At the HSE06 level, Cd$_{4}$OSe$_{2}$S (space group Pc) shows a ΔH$_{mix}$ relative to Cd$_{4}$OS$_{3}$ (Pmn21) and Cd$_{4}$OSe$_{3}$ (Pmn21) of -0.251 meV per atom.